[r2SCAN+rVV10] H-saturated Ge(100)-2×1 (two H per dimer, one on each Ge), gain peak (mostly the antisymmetric C-H stretch of CH3 bonded to N; the lower in wavenumber of 2 such) in the infrared difference spectrum (after less before, reacting groups only, field normal to the surface, 20 cm-1 line width) of the step Ge-H* + SiMe3(NMe2) → Ge-NMe2* + SiHMe3, 1.3 nm² cell (remark: not checked against measurements; the product may have lower forms): height-matched single-line IR intensity gained per simulation cell = 9.1 km/mol
[RPBE//rev-vdW-DF2] reaction Sc(Me-amd)3(g) + 3 SiH2I2(g) → ScSi(s) + 2 SiHI3(g) + 4 C2H2(g) + 4 HCN(g) + 19/2 H2(g) + N2(g), Me-amd: N,N'-dimethylacetamidinate (remark: this method missed its lab check, putting depositions too far uphill): electronic contribution to the reaction energy = 18.08 eV, reaction free energy at 200 °C with each gas at 1 bar = 4.91 eV, reaction free energy at 300 °C with each gas at 1 bar = 2.67 eV, reaction free energy at 400 °C with each gas at 1 bar = 0.40 eV
[PBEsol + harmonic transition-state theory on rescaled r2SCAN geometries and vibrations] Ti2N in P42/mnm, interstitial He diffusion, in the fastest direction, along [001], under 1 bar of He, as if the solution stayed dilute and no compound formed (remark: not checked against measurements; in at least one functional the barrier is too small to resolve; rough, as the barrier is comparable to kT): log₁₀ of the permeability Φ (atoms m⁻¹ s⁻¹) at 100 °C = -24.0, log₁₀ of the permeability Φ (atoms m⁻¹ s⁻¹) at 400 °C = -6.1, log₁₀ of the permeability Φ (atoms m⁻¹ s⁻¹) at 800 °C = 2.2
[optB88-vdW//rev-vdW-DF2] SiH2I–I bond-breaking step SiH2I2* → SiH2I* + I* on Si-terminated CoSi2(111) with 1.3 iPr-amd nm⁻² preadsorbed, 1.49 nm² cell, iPr-amd: N,N'-diisopropylacetamidinate (remark: not checked against measurements): ΔE of reaction with adsorbates at infinite separation = -1.15 eV
[r2SCAN+rVV10//rev-vdW-DF2] Al(dmap)Cl adsorbed on Al-terminated NiAl(100), dmap: 1-dimethylamino-2-propoxide (remark: the same calculation in rev-vdW-DF2 missed its lab check): formation energy, reference states Al(s), CH4(g), H2O(g), NH3(g), HCl(g) and H2(g) = 0.06 eV
[r2SCAN with semicore states] amorphous Ga-Zn oxide (Ga:Zn = 1:2), O atom (bonded to 3 Zn at 1.84 to 1.87 Å), defect-free, quenched sample 3 (remark: such values missed their lab check; a learned potential made the glass): electric quadrupole coupling constant C_Q of the O-17 nucleus = 4.89 MHz
[r2SCAN with a full core hole] In-Zn-O in the amorphous phase (In:Zn at. ratio 1:1), O atom (neighbours Zn at 1.87 Å (which has 3 O), Zn at 1.94 Å (4 O), Zn at 2.03 Å (4 O), Zn at 2.14 Å (4 O); 2.28 Å from the defect) at an O vacancy (charge +2; the missing O was bonded to 1 In and 2 Zn; nearest metals Zn at 2.1 Å, Zn at 2.1 Å, In at 2.5 Å, In at 3.4 Å and Zn at 3.5 Å), 1 eV broadening, energy scale calibrated to ZnO's measured peak (remark: not checked against measurements; a learned potential made the glass): O K-edge absorption intensity at the top of peak 1 of 4 (as a cross section) = 0.81 Mb, σ_abs at O K-edge peak 2 of 4 = 1.12 Mb, maximum cross-section of the 3rd of 4 peaks in the O K-edge absorption spectrum = 0.50 Mb, σ_peak (O K-edge, peak 4 of 4) = 0.49 Mb
[HSE] ordered Hf0.5Zr0.5O2 in Pc, Y-La pair (YZr–LaZr), polar orthorhombic phase, Hf and Zr in alternate (001) planes, charge -1, spin 1/2, about C1 symmetry, nucleus: Zr with 7 O at 2.05 to 2.21 Å, 3.11 Å from the atom with the most spin (remark: this charge is never the stable one; the isotropic part is numerically unsure by about 3 MHz; the isotropic part lacks core polarization): A(⁹¹Zr) principal value (smallest in magnitude) = 4.25 MHz, ⁹¹Zr principal hyperfine coupling constant of intermediate magnitude = 4.39 MHz, ⁹¹Zr principal hyperfine coupling constant of largest magnitude = 4.81 MHz
[GGA-PBEsol] Ti_Al substitutional defect at the NiAl(110)/Ru(0001) coincidence-lattice interface, one solute atom per 0.93 nm², matched at 8:15 surface cells, rotated by 30°, Ru strained by -0.2% and -2.2% (remark: not checked against measurements; an idealized interface, with no sites tried inside the Ru): E_seg,min (from a substitutional site in bulk NiAl, negative if bound) = -0.33 eV
[r2SCAN+rVV10//rev-vdW-DF2] the reaction Al(N(CH3)2)2Cl* → Al(N(CH3)2)Cl* + N(CH3)2* on Al/Ru-terminated RuAl(110) (remark: this method puts whole depositions too far uphill; the slab's lower magnetic state isn't used): ΔE of reaction with adsorbates at infinite separation = 0.46 eV
[HSE06-D3(BJ)//r2SCAN+rVV10] amorphous SiO2 with 1.4 free OH per nm², etch step (*O)SiF3 + H2O(g) → *OH + SiF3(OH)(g) (H2O breaking the last Si-O back bond; once the site has reacted with 2 HF), at the Si that starts bonded to F at 1.56, F at 1.57, F at 1.58 and O at 1.59 Å, whose 1.59 Å bond breaks, 1.45 nm² cell (remark: r2SCAN+rVV10 missed its lab check on barriers; a higher saddle may lie on the way; one patch of a glass that a learned potential made; one site of one small amorphous model; the surface is metastable, as it has a lower form): E_a (from the adsorbed state) = 1.09 eV, energy of the transition state with respect to the infinitely separated reactants = 0.55 eV, activation energy of the reverse reaction starting from the adsorbed products = 0.92 eV
[LAK on r2SCAN geometries] amorphous InGaZnO_x (In/Ga/Zn molar ratio 2/1/1), Zn atom (bonded to 4 O; to 5 O without the defect; 2.63 Å from the defect) at an O vacancy with one H 2.3 Å away (charge -1; as H on metal; the missing O was bonded to 1 In, 1 Ga and 1 Zn; the metals nearest to the vacant site are Ga at 1.6 Å, In at 1.8 Å, Zn at 2.6 Å, Zn at 2.9 Å and Ga at 3.4 Å) (remark: such values missed their lab check; a learned potential made the glass; metals trap two of the electrons, and in HSE06 such forms are almost never as stable as charge +1): QCC C_Q for Zn-67 = 33.4 MHz
[harmonic transition-state theory on optB88-vdW//rev-vdW-DF2] CH3OH* → CH3O* + H* step on ruthenium(10-15) carrying 2.4 preadsorbed N,N'-dimethylacetamidinate (Me-amd) ligands per nm², 1.69 nm² cell, Me-amd: N,N'-dimethylacetamidinate (remark: the same calculation in rev-vdW-DF2 missed its lab check on clean surfaces' barriers; any barrier to entering the layer is left out): log10 of the reactive sticking probability at 300 °C, assuming no blocking by the layer = -1.4
[HSE] corundum (Al2O3), Mo-on-Al substitution (MoAl), net spin 1 μB at charge +2 and 2 μB at charge +1 (remark: such barriers missed their lab check, and real ones can be far lower): nonradiative hole capture barrier in the Marcus approximation, charge state +1 before capture = 0.24 eV
[r²SCAN] Ga-Zn-O in the amorphous phase (Ga:Zn at. ratio 1:5), O atom (bonded to 1 Ga and 3 Zn; 2.76 Å from the defect) at an O vacancy with one H 2.4 Å away (charge -1; as H on metal; the missing O was bonded to 4 Zn; the metals nearest to the vacant site are Zn at 1.6 Å, Zn at 1.6 Å, Zn at 1.8 Å, Zn at 2.3 Å and Zn at 3.2 Å) (remark: not checked against measurements; a learned potential made the glass; the structure isn't a minimum in HSE06; it may ionize in a larger cell; metals trap two of the electrons, and in HSE06 such forms are almost never as stable as charge +1; without the cell's charged background, about 0.2 eV higher per unit of positive charge; with the core hole its sign may differ): O 1s XPS binding energy shift (initial-state approximation) referenced to the mean of all O sites in the defect-free film = -0.13 eV, initial-state oxygen 1s core-electron binding energy minus that of the same atom without the defect = -0.35 eV
[PBEsol ΔSCF on r2SCAN+rVV10 geometries] amorphous Ta2O5 with 4.7 OH per nm², Ti atom (in C6H15O3Ti; bonded to 3 O, and to 3 O of the surface) of the adsorbed product of the step O-Ti(OiPr)3* + H2O → O-Ti(OH)(OiPr)2* + iPrOH (earlier: Ti(OiPr)4 binds at O-H and loses OiPr as iPrOH), coverage 0.79 per nm² (remark: its lab check passed, but had no case like this; one small patch, and a learned potential made the glass; the surface is metastable, as it has a lower form; its calibration, in a metal, may not carry over; the product may have lower forms; less sure for a transition metal in a compound): Ti 2p3/2 core-level binding energy (CLBE, from the surface's pre-adsorption vacuum level, aligned to one measured peak) = 461.83 eV